Calculated properties

r2SCAN run on orthorhombic Li3NbS2Se2 (Cmm2), -1.6% biaxial strain in the (100) plane finished: effective mass of electrons = 1.73 m₀
r2SCAN+D3(BJ) run on orthorhombic TiCl2 (Fmm2), -0.5% biaxial strain in the (010) plane (remark: doubtful) finished: reciprocal of the direction-averaged inverse hole effective mass = 0.881 m₀
PBEsol run on rhombohedral Sc4Ag2CuAl (R-3m) (remark: without LO-TO splitting) finished: highest optical phonon frequency at Γ = 283 cm⁻¹
HSE06 run on monoclinic MgZnSn2As4 (C2) finished: computed VBM–CBM gap = 0.96 eV
HSE06 run on rhombohedral LuCr2AlO6 (R3), on the lattice of ScCr2AlO6 finished: B_0 = 255 GPa
HSE06@PBE run on GeSb2Te4, nanosheet, -2% uniaxial strain along a shortest lattice vector (remark: doubtful: the k-points may have missed a band edge, or a crossing of bands) finished: computed VBM–CBM gap = 0.60 eV
r2SCAN run on CuHg2InS4 (Cm), -2.4% biaxial strain in the (100) plane finished: V/N = 22.9 Å³ per atom
PBEsol run on rhombohedral ZnSe (R3m) finished: reciprocal of the direction-averaged inverse hole effective mass = 0.258 m₀, Hill-averaged shear modulus G_H = 28.41 GPa, VRH Young's modulus = 74.38 GPa, C11 = 105.8 GPa, C12 = 49.16 GPa; vs observed: ZnSe (F-43m): shear modulus = 28.5 GPa (polycrystal), Young's modulus = 70 GPa; ZnSe (phase not stated): hole mass = 0.6 m_e (300 K, zincblende and wurtzite not distinguished)
r2SCAN run on rhombohedral KRb2Ag3BiSb (R3m) finished: computed VBM–CBM gap = 1.47 eV
DD-RSH-CAM run on HoOF (R-3m) finished: highest spin moment of any atom = 3.957 Bohr magnetons
r2SCAN run on Pb3GeS2Se2 (Cmmm) finished: computed min. direct gap = 0.311 eV
PBEsol run on B2 RhAl, -1% biaxial strain in the (110) plane finished: electronic density of states near the Fermi level (within about 0.2 eV) = 0.301 states/eV per atom, ⟨v_F⟩ = 5.326 10⁵ m/s, strain-induced change in total energy = 3.399 meV/atom, average in-plane stress (σ_xx + σ_yy)/2 (tensile > 0) = -4.104 GPa